Computed values

1. 6-coordinate surface site on α-AlF<sub>3</sub>(01-12), ligand transfer F* + Zn(CH3)2 → CH3* + ZnF(CH3), which hands CH3 to a top Al atom (originally bonded to 6 F), 1.92 nm² surface cell: rev-vdW-DF2//r²SCAN+rVV10 (remark: not checked against measurements) ΔE<sub>min</sub> of the bound states found relative to the separated reactants -1.27 eV, reaction energy from the most strongly bound state found to the separated products 2.14 eV